We ran r2SCAN on La4Ti2Zn2Bi3AsO4 in No. 42 (remark: doubtful: the cell and its end members may not have kept one structure) and found that its enthalpy of mixing ΔH_mix from the P-4m2 end members La2TiZnAs2O2 and La2TiZnBi2O2 is 8.041 meV per atom.